Simulation summary

Formula  System  Functional  Remark  Result
interstitial H atom near the interface of Al2O3 with Al0.25Ga0.75N(0001)  amorphous Al2O3 side of interface 1, 2.4 Å in, Al0.25Ga0.75N Ga face (0001), bonds to 1 O when q = +1, to 3 Al when q = -1  r²SCAN  one site in one model; a metastable level in HSE06; the same calculation in HSE06 missed its lab check  0/-1 trap level above the Al0.25Ga0.75N valence band edge 0.90 eV
interstitial H near Si3N4 on polar Al0.25Ga0.75N faces  1.7 Å into the amorphous Si3N4 from interface 1, the metal face, (0001), of Al0.25Ga0.75N against Si3N4, bonded to 1 N at charge +1, bonded to 1 Ga at charge -1  HSE06  one site in one model; a metastable level; the H stays a proton, with its electrons on the stack's own atoms; this method missed its lab check  0/-1 trap level above the Al0.25Ga0.75N valence band edge 2.72 eV; energy from the 0/-1 defect transition level up to the Al0.25Ga0.75N CBM 1.00 eV; thermodynamic transition level ε(0/-1) relative to the valence band maximum of amorphous Si3N4 2.06 eV; (0/-1) charge transition level below the CBM of amorphous Si3N4 2.39 eV
interstitial H near SiO2 on polar Al0.25Ga0.75N faces  4.8 Å into the Al0.25Ga0.75N from interface 2, the N face, (000-1), of Al0.25Ga0.75N against SiO2, bonded to 1 N at charge +1, bonded to 2 Al + 1 Ga at charge -1  r²SCAN  one site in one model; one charge is only metastable; the same calculation in HSE06 missed its lab check  +1/0 trap level above the Al0.25Ga0.75N valence band edge 3.31 eV